Simulation summary

PBE+U predicts that Li3V2FeO6 in P-1 has a volume of 9.4 Å³ per atom. In the lab, unstrained PbF2 (β, fluorite, Fm-3m) shows a density of 7.77 g/cm³. DFT-PBE gives PbF2 (lead difluoride) in Fm-3m ((001)-plane biaxial strain: -1.2%) a density of 7.664 g/cm³, a mean distance to the nearest neighbour of 2.584 Å, a shortest distance from Pb to its first shell of neighbours of 2.584 Å, a longest distance from Pb to its first shell of neighbours of 2.584 Å and a strain normal to the (001) plane of 1.162 %. PET-OMAD-S (machine-learned potential) predicts that SnSi3 in P3m1 (uniaxially strained by -1.6% along [11-20]) has an energy relative to the unstrained cell of 1.921 meV/atom and a uniaxial stress, positive in tension of -1.660 GPa. DFT-r2SCAN gives Co3NiSi8 in Pmmm (remark: doubtful: it includes the strain energy of another functional's geometry) an energy of formation of -0.43 eV per atom. DFT-r2SCAN gives PdNiSi in F-43m a theoretical band gap of 0.00 eV. rev-vdW-DF2 predicts that a free-standing 2D crystal of SiP (silicon phosphide) (cell parameters taken from GeP) has an ionization potential of 5.93 eV. SCAN gives AuCu3-type ScIn3 ((001)-plane biaxial strain: +2%) a density of states within about 0.2 eV of the Fermi level of 0.445 states/eV per atom and a mean Fermi velocity of 6.350 10⁵ m/s. DFT-PBEsol gives PbHf2SiO8 in Pm a volume of 11.6 Å³ per atom.